DFT results

r2SCAN+rVV10 gives the clean Ru(10-10) surface after uptake of 1.1 Br atoms/nm² (0.92 nm² supercell) (remark: r2SCAN+rVV10's magnetism here may be an artefact) a mean Bader charge before the modification (surface Ru bonded to 1 Br of the added atoms) of -0.04 e, a mean Bader charge after the modification (surface Ru bonded to 1 Br of the added atoms) of 0.09 e, a mean length of the intact back bonds to Ru before the modification (surface Ru bonded to 1 Br of the added atoms) of 2.627 Å and a mean length of the intact back bonds to Ru after the modification (surface Ru bonded to 1 Br of the added atoms) of 2.646 Å.
rev-vdW-DF2 gives an ordered monolayer of the carboxylic acid C12H22O2 (R-COOH → RCOO* + H*, R = undec-10-enyl, H* on a surface anion) on clean rutile SnO2(110) (remark: not checked against measurements; sensitive to the slab's thickness; a small difference, which magnifies errors) a reaction energy per added molecule (on going from 2.33 to 3.11 per nm², negative if favourable) of -2.5 eV.